When Mg3Cu2Ga in Fd-3m is calculated with r2SCAN meta-GGA, the ε″ (interband, 3 eV) is 11 and the ε″ (interband, 5 eV) is 3.2. When TiVRu2 in Fm-3m is calculated with r2SCAN meta-GGA, the ε″ (interband, 0.5 eV) is 69, the ε″ (interband, 0.75 eV) is 58, the ε″ (interband, 1 eV) is 32, the ε″ (interband, 1.25 eV) is 25, the ε″ (interband, 1.5 eV) is 27 and the ε″ (interband, 2 eV) is 44. We ran r2SCAN meta-GGA on intermetallic YCuZnIn in No. 216 and found that its ε″ (interband, 0.5 eV) is 2.1, its ε″ (interband, 0.75 eV) is 5.0, its ε″ (interband, 1 eV) is 6.7, its ε″ (interband, 1.25 eV) is 8.9, its ε″ (interband, 1.5 eV) is 17 and its ε″ (interband, 2 eV) is 33. When Ta2GaSb3 in P-4m2 is calculated with r2SCAN meta-GGA, the ε″ (interband, 0.5 eV) is 11, the ε″ (interband, 0.75 eV) is 17, the ε″ (interband, 1 eV) is 19, the ε″ (interband, 1.25 eV) is 16, the ε″ (interband, 1.5 eV) is 15 and the ε″ (interband, 2 eV) is 16. When intermetallic AuZn2 in No. 62 is calculated with r2SCAN meta-GGA, the ε″ (interband, 0.5 eV) is 112, the ε″ (interband, 0.75 eV) is 48, the ε″ (interband, 1 eV) is 22, the ε″ (interband, 1.25 eV) is 14, the ε″ (interband, 1.5 eV) is 11 and the ε″ (interband, 2 eV) is 13. We ran r²SCAN+U on magnesium iron oxide (Mg2FeO4) in No. 227 and found that its ε″ (interband, 3 eV) is 0.53 and its ε″ (interband, 5 eV) is 1.4. We ran r2SCAN meta-GGA on niobium molybdenum silicide (Nb2Mo4Si5) in No. 72 and found that its ε″ (interband, 3 eV) is 18 and its ε″ (interband, 5 eV) is 12. We ran r2SCAN meta-GGA on La2Rh3Ir2B4 in Fmmm and found that its ε″ (interband, 0.5 eV) is 25, its ε″ (interband, 0.75 eV) is 25, its ε″ (interband, 1 eV) is 29, its ε″ (interband, 1.25 eV) is 25, its ε″ (interband, 1.5 eV) is 27 and its ε″ (interband, 2 eV) is 18. We ran r2SCAN meta-GGA on SrPt2GeSb in No. 11 and found that its ε″ (interband, 3 eV) is 5.8 and its ε″ (interband, 5 eV) is 7.6. When intermetallic Mg3Pd3In in No. 166 is calculated with r2SCAN meta-GGA, the ε″ (interband, 0.5 eV) is 81, the ε″ (interband, 0.75 eV) is 57, the ε″ (interband, 1 eV) is 47, the ε″ (interband, 1.25 eV) is 25, the ε″ (interband, 1.5 eV) is 14 and the ε″ (interband, 2 eV) is 5.6. We ran r2SCAN meta-GGA on scandium platinum aluminum germanide (Sc2Pt2Al3Ge) in No. 8 and found that its ε″ (interband, 0.5 eV) is 27, its ε″ (interband, 0.75 eV) is 24, its ε″ (interband, 1 eV) is 23, its ε″ (interband, 1.25 eV) is 26, its ε″ (interband, 1.5 eV) is 31 and its ε″ (interband, 2 eV) is 22. We ran r2SCAN meta-GGA on intermetallic Ca2Mg2Cu in No. 36 and found that its ε″ (interband, 0.5 eV) is 121, its ε″ (interband, 0.75 eV) is 77, its ε″ (interband, 1 eV) is 42, its ε″ (interband, 1.25 eV) is 25, its ε″ (interband, 1.5 eV) is 16 and its ε″ (interband, 2 eV) is 8.8. We ran r2SCAN meta-GGA on intermetallic YMg9Ag3 in No. 12 and found that its ε″ (interband, 0.5 eV) is 119, its ε″ (interband, 0.75 eV) is 59, its ε″ (interband, 1 eV) is 35, its ε″ (interband, 1.25 eV) is 21, its ε″ (interband, 1.5 eV) is 16 and its ε″ (interband, 2 eV) is 17. When zirconium tantalum carbide (Zr2TaC2) in No. 15 is calculated with r2SCAN meta-GGA, the ε″ (interband, 3 eV) is 12 and the ε″ (interband, 5 eV) is 10. When ordered TiGe1.5Si0.5 in No. 20 is calculated with r2SCAN meta-GGA, the ε″ (interband, 0.5 eV) is 28, the ε″ (interband, 0.75 eV) is 38, the ε″ (interband, 1 eV) is 29, the ε″ (interband, 1.25 eV) is 27, the ε″ (interband, 1.5 eV) is 25 and the ε″ (interband, 2 eV) is 22. When intermetallic Ba2ZnGa5 in No. 63 is calculated with r2SCAN meta-GGA, the ε″ (interband, 3 eV) is 18 and the ε″ (interband, 5 eV) is 5.2. When Sc6C2AsS3 in C2/m is calculated with r2SCAN meta-GGA, the ε″ (interband, 3 eV) is 8.8 and the ε″ (interband, 5 eV) is 8.1. We ran r2SCAN meta-GGA on Y5Ag4Zn in P4/mmm and found that its ε″ (interband, 0.5 eV) is 66, its ε″ (interband, 0.75 eV) is 56, its ε″ (interband, 1 eV) is 25, its ε″ (interband, 1.25 eV) is 14, its ε″ (interband, 1.5 eV) is 9.0 and its ε″ (interband, 2 eV) is 8.4. When Ca6Zn2N in Fm-3m is calculated with r2SCAN meta-GGA, the ε″ (interband, 0.5 eV) is 36, the ε″ (interband, 0.75 eV) is 12, the ε″ (interband, 1 eV) is 7.5, the ε″ (interband, 1.25 eV) is 6.6, the ε″ (interband, 1.5 eV) is 15 and the ε″ (interband, 2 eV) is 8.8. When intermetallic Y3Pd3In2Sn in No. 38 is calculated with r2SCAN meta-GGA, the ε″ (interband, 0.5 eV) is 24, the ε″ (interband, 0.75 eV) is 16, the ε″ (interband, 1 eV) is 21, the ε″ (interband, 1.25 eV) is 29, the ε″ (interband, 1.5 eV) is 26 and the ε″ (interband, 2 eV) is 19. When Ta2WSi6 in C222 is calculated with r2SCAN meta-GGA, the ε″ (interband, 0.5 eV) is 41, the ε″ (interband, 0.75 eV) is 28, the ε″ (interband, 1 eV) is 14, the ε″ (interband, 1.25 eV) is 9.0, the ε″ (interband, 1.5 eV) is 12 and the ε″ (interband, 2 eV) is 19. When BaYbAsBr in R3m is calculated with r²SCAN+rVV10, the ε″ (interband, 0.5 eV) is 8.3, the ε″ (interband, 0.75 eV) is 4.9, the ε″ (interband, 1 eV) is 3.7, the ε″ (interband, 1.25 eV) is 1.8, the ε″ (interband, 1.5 eV) is 1.7 and the ε″ (interband, 2 eV) is 2.6. When intermetallic YPtAl3 in No. 107 is calculated with r2SCAN meta-GGA, the ε″ (interband, 3 eV) is 14 and the ε″ (interband, 5 eV) is 8.3. When vanadium nickel boride (VNiB) in No. 63 is calculated with r2SCAN meta-GGA, the ε″ (interband, 3 eV) is 19 and the ε″ (interband, 5 eV) is 8.8. When calcium nickel boride (Ca3Ni7B2) in No. 166 is calculated with r2SCAN meta-GGA, the ε″ (interband, 3 eV) is 9.1 and the ε″ (interband, 5 eV) is 6.2. When MnNi2Pt in P4/mmm is calculated with r2SCAN meta-GGA, the ε″ (interband, 0.5 eV) is 15, the ε″ (interband, 0.75 eV) is 33, the ε″ (interband, 1 eV) is 32, the ε″ (interband, 1.25 eV) is 29, the ε″ (interband, 1.5 eV) is 25 and the ε″ (interband, 2 eV) is 25. We ran r2SCAN meta-GGA on strontium nickel rhodium antimonide (SrNiRhSb2) in No. 129 and found that its ε″ (interband, 0.5 eV) is 51, its ε″ (interband, 0.75 eV) is 37, its ε″ (interband, 1 eV) is 29, its ε″ (interband, 1.25 eV) is 17, its ε″ (interband, 1.5 eV) is 11 and its ε″ (interband, 2 eV) is 8.1. We ran r2SCAN meta-GGA on palladium rhodium telluride (PdRhTe) in No. 62 and found that its ε″ (interband, 3 eV) is 10 and its ε″ (interband, 5 eV) is 5.4. When BaBiO3 in Imma is calculated with r2SCAN meta-GGA, the ε″ (interband, 0.5 eV) is 0.07, the ε″ (interband, 0.75 eV) is 0.03, the ε″ (interband, 1 eV) is 0.03, the ε″ (interband, 1.25 eV) is 0.04, the ε″ (interband, 1.5 eV) is 0.04 and the ε″ (interband, 2 eV) is 0.08. When gold tin telluride (AuSn2Te) in No. 166 is calculated with r²SCAN+rVV10, the ε″ (interband, 0.5 eV) is 57, the ε″ (interband, 0.75 eV) is 42, the ε″ (interband, 1 eV) is 54, the ε″ (interband, 1.25 eV) is 52, the ε″ (interband, 1.5 eV) is 37 and the ε″ (interband, 2 eV) is 24. We ran r2SCAN meta-GGA on intermetallic SrY2Sn9 in No. 123 and found that its ε″ (interband, 3 eV) is 11 and its ε″ (interband, 5 eV) is 6.1. When Ti4CN2 in No. 63 is calculated with r2SCAN meta-GGA, the ε″ (interband, 3 eV) is 11 and the ε″ (interband, 5 eV) is 8.6.